DFT results

SrHfSi3O9 (space group P-6c2), O vacancy, site 6k at 0.42 0.29 0.25; r2SCAN with HSE06 band edges (remark: further charges may be stable); PL band width W(300 K) for electron capture by the +2 state 0.89 eV
CuPt-ordered GaAlAs2 (space group R3m), As on Al's site; r2SCAN with HSE06 band edges; luminescence band width at room temperature for capture of a hole by the defect with charge 0 0.21 eV
orthorhombic InAlN2 (space group No. 33), V_Al defect; r2SCAN with HSE06 band edges (remark: further charges may be stable); luminescence band width at room temperature for capture of a hole by the defect with charge +1 0.51 eV
luzonite-type InGa3As4, As_In defect; r2SCAN+rVV10 with HSE06 band edges; PL band width W(300 K) for electron capture by the +2 state 0.23 eV
monoclinic Zn2Sn2As3P (space group No. 5), O_P defect; r2SCAN+rVV10 with HSE06 band edges (remark: further charges may be stable); luminescence band width at room temperature for capture of a hole by the defect with charge 0 0.21 eV
orthorhombic CaGa2O4 (space group No. 33), Ni_Ga defect, Wyckoff position 4a (0.15, 0.24, 0.35); r2SCAN with HSE06 band edges (remark: further charges may be stable); luminescence band width at room temperature for capture of a hole by the defect with charge -1 0.67 eV
C12H6Li2O4 (space group P21/c), N on O's site, site 4e at 0.08 0.04 0.69; r2SCAN+rVV10 with HSE06 band edges; luminescence band width at room temperature for capture of a hole by the defect with charge -1 0.60 eV
YCoO3 (space group Pnma), Co vacancy; r2SCAN with HSE06 band edges (remark: further charges may be stable); PL band width W(300 K) for electron capture by the -2 state 0.46 eV
zinc-blende GaP (space group F-43m), P vacancy; HSE (remark: further charges may be stable); luminescence band width at room temperature for capture of a hole by the defect with charge 0 0.36 eV
trigonal BaSr2O3 (space group No. 164), V_Ba defect; r2SCAN with HSE06 band edges (remark: further charges may be stable); PL band width W(300 K) for electron capture by the -1 state 0.54 eV
alpha-Mg2C3, V_C defect, Wyckoff position 4g (0.21, 0.88, 0); r2SCAN with HSE06 band edges; PL band width W(300 K) for electron capture by the +1 state 0.51 eV
CuPt-type InGaP2, V_P defect, Wyckoff position 3a (0, 0, 0.62); r2SCAN with HSE06 band edges; luminescence band width at room temperature for capture of a hole by the defect with charge 0 0.26 eV
chalcopyrite CdGeP2 (space group I-42d), Ge on Cd's site; r2SCAN with HSE06 band edges; PL band width W(300 K) for electron capture by the +2 state 0.27 eV
w-BN (space group No. 186), C_N defect; r2SCAN with HSE06 band edges; PL band width W(300 K) for electron capture by the 0 state 0.50 eV
monoclinic Na2BeB2O5 (space group No. 15), Be_B defect; r2SCAN with HSE06 band edges (remark: further charges may be stable); PL band width W(300 K) for electron capture by the 0 state 0.92 eV
monoclinic Ca4SiN4 (space group No. 14), C_N defect, 4e Wyckoff site, (x, y, z) = (0.4, 0.53, 0.6); r2SCAN with HSE06 band edges (remark: further charges may be stable); luminescence band width at room temperature for capture of a hole by the defect with charge -1 0.47 eV
hexagonal GaN, Mn_Ga defect; r2SCAN with HSE06 band edges; PL band width W(300 K) for electron capture by the +1 state 0.55 eV
trigonal Mg2ZnO3 (space group No. 164), N_O defect, crystallographic site 2d, x/a = 1/3, y/b = 2/3, z/c = 0.83; r2SCAN with HSE06 band edges; PL band width W(300 K) for electron capture by the 0 state 0.67 eV
monoclinic BaTi5O11 (space group No. 14), O_i defect; r2SCAN with HSE06 band edges (remark: further charges may be stable); luminescence band width at room temperature for capture of a hole by the defect with charge -2 0.66 eV
Fe2TiSi (space group Fm-3m), Ti vacancy; r2SCAN with HSE06 band edges; luminescence band width at room temperature for capture of a hole by the defect with charge -4 0.29 eV
cubic ZrOS, Al_Zr defect; r2SCAN with HSE06 band edges (remark: further charges may be stable); PL band width W(300 K) for electron capture by the 0 state 0.51 eV
orthorhombic Rb2MoO2F4 (space group No. 40), O_F defect, at (0.25, 0.02, 0.46) on the 4b Wyckoff position; r2SCAN with HSE06 band edges (remark: further charges may be stable); PL band width W(300 K) for electron capture by the 0 state 0.82 eV
BiVO4 (space group Pbcn), interstitial H; r2SCAN with HSE06 band edges; luminescence band width at room temperature for capture of a hole by the defect with charge 0 0.64 eV
triclinic Sr3Ge2B6O16 (space group No. 2), B_Ge defect; r2SCAN with HSE06 band edges (remark: further charges may be stable); PL band width W(300 K) for electron capture by the 0 state 0.96 eV